Calculated properties

Ru(0001), with a quarter layer of O in hcp hollows (2×2), intact adsorbed thiophene, coverage 0.99 per nm² by r2SCAN on r2SCAN+rVV10 geometries (remark: partly dissociated, with a bond stretched by over 18%; a bond of the surface opens) -> work function with the adsorbate 4.51 eV
bare Ir(111) surface, reacted H2 (split into 2 × H (on Ir)), coverage 0.98 per nm² by r2SCAN on r2SCAN+rVV10 geometries (remark: other products may be lower) -> work function with the adsorbate 5.52 eV
bare TiN (100) substrate, intact adsorbed PH3, coverage 0.86 per nm² by r2SCAN on r2SCAN+rVV10 geometries -> work function with the adsorbate 2.41 eV
bare Mo(110) surface, intact adsorbed PhSH, coverage 0.89 per nm² by r2SCAN on r2SCAN+rVV10 geometries (remark: at best metastable, as a reacted form is lower) -> work function with the adsorbate 3.75 eV
CoSi2(111) without adsorbates, its outer trilayer consisting of one Co plane between two Si planes, intact adsorbed SiH(NMe2)3, coverage 0.91 per nm² by r2SCAN on r2SCAN+rVV10 geometries (remark: at best metastable, as a reacted form is lower) -> work function with the adsorbate 2.83 eV
bare (010) surface of NiSi (space group Pnma, b < a and b < c), reacted H2Se (split into Se (on Ni and Si) and 2 × H (on Si)), coverage 0.89 per nm² by r2SCAN on r2SCAN+rVV10 geometries (remark: the thin slab distorts; the surface is metastable, as it has a lower form; other products may be lower) -> work function with the adsorbate 4.87 eV
bare Cu(111) surface, reacted (3-dimethylaminopropyl)dimethylindium (split into C6H15InN (on Cu) and CH3 (on Cu)), coverage 1.14 per nm² by r2SCAN on r2SCAN+rVV10 geometries (remark: other products may be lower) -> work function with the adsorbate 3.67 eV
bare NiAl (110) substrate, reacted GaEt3 (split into C4H10Ga (on Al and Ni) and C2H5 (on Al and Ni)), coverage 1.08 per nm² by r2SCAN on r2SCAN+rVV10 geometries (remark: other products may be lower) -> work function with the adsorbate 4.13 eV
bare RuAl (110) substrate, reacted SiMeCl3 (split into CH3Si (on Al and Ru) and 3 × Cl (on Al and Ru)), coverage 1.00 per nm² by r2SCAN on r2SCAN+rVV10 geometries (remark: other products may be lower) -> work function with the adsorbate 4.35 eV